Q: What does HSE12s give for the monoclinic Sc3Au2Ga4 (001) surface (C2/m) (slab thickness = 14.6 Å)?
A: The work function Φ is 4.15 eV.

Q: What does r²SCAN give for the (100) surface of NbSe4 (P4/mcc) (5.9 Å film) (remark: doubtful: it includes the strain energy of another functional's geometry)?
A: The surface energy per unit area is 0.04 J m⁻².